First-principles data

compound	case	theory	remark	result
C on O's site with added H near the interface of amorphous HfO2 on amorphous In3GaZn2O8	0.5 Å into the amorphous In3GaZn2O8 from interface 1	r2SCAN	one site in one model; one charge is only metastable; the glass itself may hold the carrier; the passivant doesn't stay bonded at the defect; the defect moves or rebonds away from this site; includes a wider rearrangement of the stack; the same calculation in HSE06 missed its lab check	transition level above valence band of amorphous In3GaZn2O8 (+7/+5) 1.82 eV; transition level above valence band of amorphous In3GaZn2O8 (+7/+3) 1.53 eV
C_O with added H near the a-Al2O3/a-In3GaZn2O8 interface	0.3 Å into the amorphous Al2O3 from interface 1	r2SCAN	one site in one model; one charge is only metastable; the glass itself may hold the carrier; includes a wider rearrangement of the stack; its depth differs with its charge; the same calculation in HSE06 missed its lab check	transition level above valence band of amorphous In3GaZn2O8 (+3/-1) 2.02 eV; transition level above valence band of amorphous In3GaZn2O8 (+2/+1) 1.59 eV